LDA (VWN)+SOC run on TaW₃ (Immm), (001) biaxial strain, ε = +2% finished: density of states within about 0.2 eV of the Fermi level = 0.389 states/eV per atom, mean Fermi velocity = 7.249 10⁵ m/s